Computed values

1. 3C-SiC, interstitial Si (Si_i), 3C polytype, charge +1, spin 1/2, about Cs symmetry, nucleus: Si with 3 C at 1.75 to 1.95 Å and 4 Si at 2.14 to 2.48 Å, part of the defect and with the most spin: hybrid DFT (HSE06) (remark: this charge is never the stable one; the state is in doubt; the isotropic part lacks core polarization) ²⁹Si HFC Axx (principal value of smallest magnitude) -534 MHz, intermediate-magnitude principal value of the ²⁹Si hyperfine tensor -534 MHz, ²⁹Si HF tensor principal value Aii (largest in magnitude) -678 MHz
2. thermal ALD of Mo on Mo(110) from Mo(C6H6)2, then O2, then CH3OH, doses: 10 Pa for 2 s then 100 Pa for 10 s then 100 Pa for 10 s, with 5 s purges: a mean-field microkinetic model on RPBE//rev-vdW-DF2 (worse than guessing on published processes) (remark: this model missed its lab check; the model has no sink for the precursor's carbon, so any that stays limits growth; saturation is unsure, as dense layers rebuild the surface; the window has gaps; near this end, growth that counts as self-limited may still rise with the dose) lower bound of the atomic layer deposition temperature window, scanned over 50–400 °C 125 °C
3. Cu2O(100) slab with 5.6 bridge-bonded OH per nm² (native Cu oxide model), reaction O-H* + Ru(PhEt)(Et-chd) → O-Ru(Et-chd)(PhEt·H)* (Ru(PhEt)(Et-chd) = (1-ethyl-1,4-cyclohexadiene)(ethylbenzene)ruthenium), cell footprint 1.43 nm²: optB88-vdW//r2SCAN+rVV10 (remark: not checked against measurements) ΔE, separated reactants → adsorbed products -0.28 eV
4. single Ge adatom on bare Ge(100), with buckled dimers (p(2×2)): transition-state theory on rev-vdW-DF2 (remark: the same calculation in r2SCAN+rVV10 missed its lab check on barriers; the prefactor is assumed, and may be tenfold off) jump rate per path along the easiest diffusion direction at 25 °C 20000 s⁻¹, jump rate per path along the easiest diffusion direction at 100 °C 1.3e+06 s⁻¹, jump rate per path along the easiest diffusion direction at 250 °C 1.6e+08 s⁻¹, jump rate per path along the easiest diffusion direction at 400 °C 2.4e+09 s⁻¹